Crystal	System	Theory	Remark	Molecular E_ads, negative for exothermic adsorption [eV]
bare W(110)	tetrakis(dimethylamido)hafnium adsorbed on a full inhibitor layer of octylphosphonic acid (bound by OctPO3H2 → PC8H18O3* + ½ H2; 5.4 per nm²), less one molecule per cell,, 1.48 nm² cell	r²SCAN+rVV10	not checked against measurements; the reference layer relaxed to a lower form	-0.56
amorphous HfO2 with 6.7 OH per nm²	(cyclopentadienyl)indium adsorbed on a full inhibitor layer of (dimethylamino)trimethylsilane (bound by SiMe3(NMe2) + H* → SiC3H9* + C2H7N; 2.5 per nm²), less one molecule per cell,, 1.19 nm² cell	r²SCAN+rVV10	not checked against measurements; one patch of a glass that a learned potential made	-0.74
a-SiO2 slab with 4.1 surface OH per nm²	bis(ethylcyclopentadienyl)ruthenium adsorbed on a full inhibitor layer of benzoic acid (bound by PhCOOH + OH* → C7H5O2* + H2O; 3.4 per nm²), less one molecule per cell,, supercell area of 1.45 nm²	ωB97M-V//r²SCAN+rVV10	not checked against measurements; one patch of a glass that a learned potential made; the slab has a lower form	-1.41
bare TiN(100)	bis(ethylcyclopentadienyl)ruthenium adsorbed on a full inhibitor layer of p-toluidine (bound by toluidine → C7H8N* + ½ H2; 5.6 per nm²), 1.78 nm² cell	optB88-vdW//r²SCAN+rVV10	not checked against measurements	-0.75
a-Al2O3 (7.2 OH/nm²) bearing O-Ru(EtCp)* formed by O-H* + Ru(EtCp)(dmpd) → O-Ru(EtCp)* + Hdmpd	H2 adsorbed, supercell area of 1.11 nm²	ωB97M-V//r²SCAN+rVV10	not checked against measurements; a bond of the adsorbed molecule is much longer than in the gas; one patch of a glass that a learned potential made; the slab has a lower form	-0.21
clean Cu(110)	tricarbonyl(trimethylenemethane)ruthenium adsorbed on a full inhibitor layer of aniline (bound by aniline → C6H6N* + ½ H2; 3.7 per nm²), supercell area of 1.08 nm²	optB88-vdW//r²SCAN+rVV10	not checked against measurements	-0.76
clean Ru(0001)	bis(ethylcyclopentadienyl)ruthenium adsorbed on a full inhibitor layer of (tert-butyl)(dimethylamino)dimethylsilane (bound by SiMe2(tBu)(NMe2) → SiC8H20N* + ½ H2; 1.9 per nm²), supercell area of 1.57 nm²	rev-vdW-DF2//r²SCAN+rVV10	not checked against measurements	-0.75